Computed values

Au₃CuLa₂ (#25)
functional: r²SCAN
formation energy from the elements: -0.75 eV atom⁻¹